Computed values

PBEsol run on B20 NiSi (001) surface (P2₁3, No. 198), thickness t = 4.5 Å (remark: doubtful: the average over energy may be far from the value at the Fermi level itself, and can even change the other way) finished: average DOS within approximately ±0.2 eV of the Fermi level = 0.327 states/eV per atom
HSE06 run on Sn5Si3 (Cm) finished: computed widest DOS gap near the Fermi level E_F = 0.207 eV, computed HOMO-LUMO gap = 0.207 eV
PBE+D3(BJ) run on Ga2TeSe (P-3m1), sheet, 3 layers (remark: doubtful) finished: E_vac − E_VBM = 4.8 eV
SCAN run on KSn2AsBr2 (P-6m2), (11-20) surface, 8.3 Å film (remark: doubtful: it includes the strain energy of another functional's geometry) finished: E_surf = 0.2 J m⁻²
PW91 run on monoclinic ordered In₀.₈Ga₀.₂As₀.₂P₀.₂Sb₀.₆ (Cm, No. 8) (remark: doubtful: it includes the strain energy of another functional's geometry) finished: ΔH_f = -0.2 eV/atom
PBE run on cubic CoVSi (F4̄3m, No. 216), Ge_{Si}, 1 out of 8 finished: substitutional energy = 0.5 eV
MS2 run on orthorhombic ordered In₀.₄Al₀.₆As (100) surface (Imm2, No. 44), thickness t = 4.1 Å finished: electron affinity (EA) = 3.6 eV
PBEsol run on HfTaNbC3 (I4mm) finished: average DOS within approximately ±0.2 eV of the Fermi level = 0.308 states/eV per atom, Hill-averaged shear modulus G_H = 217.9 GPa, VRH Young's modulus = 527.7 GPa, elastic modulus C11 = 573.8 GPa, elastic modulus C12 = 215.1 GPa, elastic modulus C13 = 119.7 GPa
BLYP run on monoclinic SnSi₃CGe₃ (010) surface (Cm, No. 8), thickness t = 7.6 Å (remark: doubtful: it includes the strain energy of another functional's geometry) finished: E_surf = 0.8 J m⁻²
r²SCAN+D3(BJ) run on hexagonal WSeTe (P6₃mc, No. 186), As_{Se}, 1 out of 8 finished: lattice parameter a = 3.429 Å, cell length c = 13.35 Å, average distance from the impurity site to the 3 nearest atoms = 2.519 Å, change in average atomic volume = -0.763 %
PET-OMAD-S (machine-learned potential) run on MgPb4SnSe4S2 (P2/m) finished: Hill-averaged shear modulus G_H = 25.86 GPa, VRH Young's modulus = 66.63 GPa, largest normal-mode wavenumber at the simulation cell's Brillouin-zone center = 212.1 cm^-1
PBEsol run on chalcopyrite MgSiAs2 (I-42d), neutral Li interstitial, 32-atom cell finished: largest atomic shift in the host crystal = 0.226 Å
PBEsol run on WMoTe4, sheet finished: E_vac − E_VBM = 4.8 eV
PBEsol run on monoclinic AgMo (010) surface (P2₁/m, No. 11), thickness t = 8.2 Å finished: work function φ = 4.6 eV
PBE+D3 run on rhombohedral ordered Cd₀.₄Zn₀.₆S₀.₆Te₀.₄ (112̄0) surface (R3m, No. 160), thickness t = 6.1 Å finished: computed VBM–CBM gap = 1.9 eV
PBEsol+D3(BJ)-ATM run on orthorhombic Cu₂CsI₃ (Cmcm, No. 63), neutral Vac_{I} (4-fold site), simulation box of 24 atoms (remark: doubtful) finished: net magnetic moment of the simulation cell (spin only) = 0.351 μ_B, maximum local spin moment = 0.023 μ_B
r²SCAN run on monoclinic ZrHf₅N₆O₃ (Cm, No. 8) (remark: doubtful: it includes the strain energy of another functional's geometry) finished: ΔH_f = -2.5 eV/atom
r²SCAN run on triclinic PbSnSi₃Ge₅ (P1, No. 1) finished: hole effective mass (harmonic mean over directions) = 0.088 m_e, alloy formation enthalpy from the C2 parent compounds Sn₂Si₃Ge₅ and Pb₂Si₃Ge₅ = 0.846 meV/atom
PBE+D4 run on body-centered cubic Sr finished: average DOS within approximately ±0.4 eV of the Fermi level = 1.289 states/eV per atom, elastic modulus C11 = 11.98 GPa, elastic modulus C12 = 11.95 GPa, elastic modulus C44 = 10.28 GPa
PBE run on monoclinic Zn₃CdSO₃ (Pm, No. 6), Ag_{Cd}, at a (001) biaxial strain of +1.5% (ordered structure's axes), site fraction 1/4 finished: net magnetic moment of the simulation cell (spin only) = 1 μ_B, maximum local spin moment = 0.265 μ_B
r²SCAN run on rhombohedral InScO₃ (R3c, No. 161), neutral Cuᵢ, supercell size: 40 atoms, reference: pure elements finished: formation energy = 4.3 eV
SevenNet-l3i5 (machine-learned potential) run on orthorhombic HfGeO₄ (Cmmm, No. 65), neutral Vac_{Hf}, supercell size: 48 atoms, reference: pure elements finished: formation energy = 15.2 eV
SCAN run on tetragonal GaIn₂P₃ (100) surface (I4̄m2, No. 119), thickness t = 10.1 Å finished: E_vac − E_VBM = 5.4 eV
PBE run on In2Ga2As3Sb (R3m) finished: ΔH_f = -0.2 eV/atom